Simulation summary

Na2S2O6 in C2/m | DFT-PBE | total magnetic moment per atom: 0.00 μ_B/atom
Ga2S3 (gallium(III) sulfide) in Cmc2_1, no. 36 | DFT (r2SCAN) | total magnetic moment per atom: 0.00 μ_B/atom
Ba2RuO3(BO3) in P-42_1m, no. 113 | DFT (r2SCAN) | total magnetic moment per atom: 0.00 μ_B/atom
La2Be2O5 (lanthanum beryllate) in C2/c, no. 15 | DFT-PBE | total magnetic moment per atom: 0.00 μ_B/atom
RbPO3 in P21/c | r2SCAN+rVV10 | total magnetic moment per atom: 0.00 μ_B/atom
Cr2S3 (chromium(III) sulfide) in Pnma, no. 62 | DFT (r2SCAN) | total magnetic moment per atom: 0.00 μ_B/atom
NdAsS in C2/m, no. 12 | DFT-PBE (remark: 4f moments left out) | total magnetic moment per atom: 0.00 μ_B/atom
CuGaI4 in I-4, no. 82 | DFT-PBE | total magnetic moment per atom: 0.00 μ_B/atom
ZrTiAl2 in P4/mmm, no. 123 | DFT (r2SCAN) | total magnetic moment per atom: 0.00 μ_B/atom
Na2MgZnN2 in P-4m2, no. 115 | DFT (r2SCAN) | total magnetic moment per atom: 0.00 μ_B/atom
Rb2NaAgSe2 in P-6m2, no. 187 | r2SCAN+rVV10 | total magnetic moment per atom: 0.00 μ_B/atom
MnVMoO6 in Pc, no. 7 | DFT (r2SCAN) | total magnetic moment per atom: 0.67 μ_B/atom
Rh2CuPb in Fm-3m, no. 225 | DFT (r2SCAN) | total magnetic moment per atom: 0.00 μ_B/atom
HgWF6 in R-3, no. 148 | DFT (r2SCAN) | total magnetic moment per atom: 0.00 μ_B/atom
MgPdCuAu in P4/nmm | DFT (r2SCAN) | total magnetic moment per atom: 0.00 μ_B/atom
U2Ni2In in P4/mbm, no. 127 | DFT (r2SCAN) | total magnetic moment per atom: 0.00 μ_B/atom